Task: estimate the r2SCAN meta-GGA result for FePd7 (I4/mmm).
Answer: density 11.31 g/cm³, energy above competing phases 5 meV/atom, cohesive energy 4.27 eV/atom and states at Fermi level 0.73 per eV per atom

Q: What does r2SCAN meta-GGA give for Hf$_2$N$_2$S (Immm, #71)?
A: The shear modulus is 72 GPa and the Young's modulus is 184 GPa.